Calculated properties

formula & space group & system & functional & average volume per atom [A^3/atom] \\
\hline
BiIrTe & R3 & - & rev-vdW-DF2 & 23.8 \\
TlRbO2 & R-3m & - & HSE06 & 16.7 \\
PtMgGe & Pnma & spin polarisation off & r2SCAN & 17.0 \\
Ba3AsN & P63/m & - & r2SCAN+rVV10 & 30.0 \\
Pd3Se8 & R-3 & - & r2SCAN & 21.5 \\
Au3Rb3P2 & R-3m & - & PBEsol & 28.2 \\
TiNa2O3 & P21/c & - & r2SCAN & 13.3 \\
TaNb2InC2 & R3m & - & r2SCAN & 14.1 \\